Simulation summary

Crystal & Space group & System & Method & Work function [eV] \\
\hline
Au6In2Sn & C2/m & (010) surface, 8.0 Å film & DFT (r2SCAN) & 4.60 \\